First-principles data

According to DFT-HSE06, cubic Sr<sub>2</sub>HfAlO<sub>6</sub> (Fm-3m, No. 225) has a lowest zone-centre optic mode frequency (negative when imaginary) of 85.44 cm^-1.

According to r2SCAN+D3(BJ), cubic Cs<sub>2</sub>SrCdCl<sub>6</sub> (Fm-3m, No. 225) has a lowest zone-centre optic mode frequency (negative when imaginary) of -28.36 cm^-1, a mean high-frequency relative permittivity of 2.751, a mean long-wavelength refractive index of 1.659 and a n<sub>e</sub> − n<sub>o</sub> of 0.000.

According to BLYP, tetragonal Ba<sub>2</sub>MgS<sub>2</sub>Cl<sub>2</sub> (I4/mmm, No. 139) has a lowest zone-centre optic mode frequency (negative when imaginary) of 25.65 cm^-1, a mean high-frequency relative permittivity of 3.819, a mean long-wavelength refractive index of 1.954 and a n<sub>e</sub> − n<sub>o</sub> of -0.069.

According to PET-OMat-S (machine-learned potential), orthorhombic La<sub>2</sub>NiZnSi<sub>2</sub> (Pmm2, No. 25) has a lowest zone-centre optic mode frequency (negative when imaginary) of 76.94 cm^-1.

At the DFT-PBEsol level, rhombohedral SrMgAuAg (R3m, No. 160) shows a lowest zone-centre optic mode frequency (negative when imaginary) of 79.44 cm^-1, a basal-plane resistivity due to electron-phonon scattering at room temperature of 7.787 μΩ·cm, a phonon-limited resistivity along the c axis at room temperature of 18.63 μΩ·cm, an electron-phonon mass enhancement parameter λ of 0.273 and an electronic MFP λ<sub>e</sub> (T = 300 K) of 14.21 nm.

At the DFT (LDA) level, beta-Sn (I41/amd) (+0.5% uniaxial strain along [001]) shows a lowest zone-centre optic mode frequency (negative when imaginary) of 48.71 cm^-1.

According to DFT-HSE06, Sr2Ge4Te5S (C2/m) has a lowest zone-centre optic mode frequency (negative when imaginary) of -129.5 cm^-1.

According to DFT-HSE06, orthorhombic SrCaCdAsSb (Cmc2<sub>1</sub>, No. 36) (uniaxial [100] strain of +2%, laterally clamped) has a lowest zone-centre optic mode frequency (negative when imaginary) of 50.41 cm^-1.

At the PET-MAD-S 1.6 (machine-learned potential) level, MgYAuGa (F-43m) shows a lowest zone-centre optic mode frequency (negative when imaginary) of 72.70 cm^-1.

At the r2SCAN+rVV10 level, monoclinic WMo<sub>2</sub>STe<sub>3</sub>Se<sub>2</sub> (Cm, No. 8) (-1.5% biaxial strain parallel to (001)) shows a lowest zone-centre optic mode frequency (negative when imaginary) of 84.59 cm^-1.

According to DFT-PBEsol, orthorhombic Sc<sub>2</sub>HfTe<sub>4</sub> (Cmmm, No. 65) has a lowest zone-centre optic mode frequency (negative when imaginary) of 29.59 cm^-1.

At the PET-OMAD-S (machine-learned potential) level, rhombohedral BiGaF<sub>6</sub> (R-3, No. 148) (-0.5% biaxial strain parallel to (11-20)) shows a lowest zone-centre optic mode frequency (negative when imaginary) of 97.75 cm^-1.